Crystal	Space group	Theory	Electrons per atom (filled shells, C 2p)	Band centre from the Fermi level (filled shells, C 2p) [eV]	Electrons per atom (filled shells, N 2p)	Band centre from the Fermi level (filled shells, N 2p) [eV]
trigonal CGaHf3N	P-3m1	DFT (r2SCAN)	3.3	-3.42	4.1	-5.73